Computed values

Task: estimate the hybrid DFT (HSE06) result for Fe2LaO5Sr (P4/mmm, #123).
Answer: density of states within about 0.2 eV of the Fermi level 0.064 states/eV per atom, spin polarisation near the Fermi level -100 % and largest spin moment on one atom 3.942 μB

Task: estimate the DFT (PBEsol) result for MgOs2Ta (P4/mmm, #123).
Answer: volume 15.3 Å³/atom

Q: What does DFT (PBEsol) give for Al6MoO12 (R-3)?
A: The volume is 9.1 Å³/atom.

Task: estimate the DFT (LDA) result for molybdenum(VI) oxide (Cmcm, #63) (+1.6% biaxial strain in the (100) plane).
Answer: energy relative to the unstrained cell 3.970 meV/atom and mean in-plane stress, positive in tension 3.322 GPa

Task: estimate the DFT (PBEsol) result for UV2 (Fd-3m, #227) (+1.5% uniaxial strain along [001]).
Answer: volume 15.6 Å³/atom

Q: What does DFT (PBEsol) give for Sc2InGa2N5 (R3m) (at 1.5 GPa)?
A: The volume is 10.7 Å³/atom.

Task: estimate the DFT (PBEsol) result for Au8Ni3 (C2/m, #12).
Answer: formation energy 0.06 eV/atom

Task: estimate the HSE06+D3 result for C6H8B2Te4 (P-1, #2) (at 0.5 GPa).
Answer: calculated band gap 2.17 eV

Q: What does hybrid DFT (HSE06) give for Rh3Ru5 (Im-3m, #229) (remark: doubtful: it includes the strain energy of another functional's geometry)?
A: The formation energy is 0.34 eV/atom.

Task: estimate the r²SCAN+D3(BJ) result for Cl6IP (P-421m, #113) (at 8 GPa).
Answer: onset of strong absorption (10 per μm) 3.315 eV, reflectance at 589 nm 16.00 %, refractive index at 589 nm 2.334, extinction coefficient at 589 nm 0.000, refractive index at 193 nm 1.583 and extinction coefficient at 193 nm 0.668

Task: estimate the DFT (r2SCAN) result for FeGeMn (Pmmn, #59) (+2.4% biaxial strain in the (001) plane, other dimensions held).
Answer: magnetic moment 1.92 μB/atom

Task: estimate the DFT (r2SCAN) result for Mg4Nb2Se9 (P63/m, #176) (remark: doubtful).
Answer: electron effective mass 0.88 m_e

Q: What does DFT (r2SCAN) give for Hg5S3SeTe (R3m, #160)?
A: The volume is 23.1 Å³/atom.

Q: What does BEEF-vdW give for MgSe2Te2Zn3 (Cmmm, #65) (on the lattice of MgCd3Se2Te2)?
A: The reflectance at 589 nm is 46.16 %, the refractive index at 589 nm is 4.224, the extinction coefficient at 589 nm is 2.022, the refractive index at 193 nm is 1.272 and the extinction coefficient at 193 nm is 1.753.

Task: estimate the DFT (PBEsol) result for PtNi4Zn (Cmmm) (spins ferromagnetic).
Answer: magnetic moment 0.31 μB/atom

Q: What does rVV10 give for C4H9AsO4S (Pc)?
A: The volume is 11.2 Å³/atom.

Task: estimate the DFT (PBEsol) result for Nb2Pd (Fmmm, #69).
Answer: bulk modulus 202 GPa

Q: What does DFT (LDA) give for CuO3Sn2 (P4mm, #99) (on the lattice of CdSn2O3)?
A: The density of states within about 0.4 eV of the Fermi level is 0.402 states/eV per atom.

Task: estimate the DFT (r2SCAN) result for Al4CoPtRh2 (R-3m, #166) (-1% biaxial strain in the (0001) plane) (remark: doubtful).
Answer: volume 13.0 Å³/atom

Q: What does hybrid DFT (HSE06) give for Nb2Ni3Si4 (P-3m1)?
A: The density of states within about 0.2 eV of the Fermi level is 0.235 states/eV per atom.

Task: estimate the MS0 result for Ni2P2O7 (C2/m).
Answer: calculated band gap 2.80 eV

Task: estimate the SevenNet-0 (machine-learned potential) result for BaO8P2Si (C2/m, #12).
Answer: formation energy -2.64 eV/atom

Q: What does PET-OMat-S (machine-learned potential) give for AgNbRu2 (P4/mmm, #123)?
A: The formation energy is 0.14 eV/atom.

Task: estimate the DFT (PBEsol) result for CHfMoN (R3m, #160).
Answer: volume 10.9 Å³/atom